N3VW2 in Amm2, neutral N vacancy defect (next to 4 V and 2 W), 30-atom supercell, elemental reference states
functional: DFT-PBE
formation energy: 1.60 eV

calcite-type BInO3, neutral H interstitial, 40-atom supercell, elemental reference states
functional: PBE+D3
remark: doubtful: it includes the strain energy of another functional's geometry
formation energy: 1.46 eV

PtRu2 in R32, neutral Ru-on-Pt antisite, 24-atom supercell, Pt-rich conditions
functional: DFT-PBEsol
formation energy: -0.41 eV

WMoS2Se2 in P3m1, neutral W-on-Se antisite (next to 3 Mo), 24-atom cell, from the pure elements
functional: rev-vdW-DF2
formation energy: 5.74 eV